When the (100) face of Mn-Fe compound MnFe8 (I4/mmm, No. 139) (8.4 Å film) is calculated with PBEsol+DMFT, the largest lasting moment of a d shell in the paramagnet is 2.589 μB and the largest instantaneous moment of a d shell is 2.800 μB.